First-principles data

1. fluorine substituting for oxygen in amorphous InGaZnO4 with a low density of 4.75 g/cm³, charge state +1, fluoride ion, bond lengths F–Ga 1.91 Å, F–In 2.36 and 2.47 Å: r²SCAN (remark: a learned potential made the glass) maximum harmonic wavenumber ν̃_max of the defect atoms, host held fixed 409 cm⁻¹, Bader charge on that F atom -0.80 e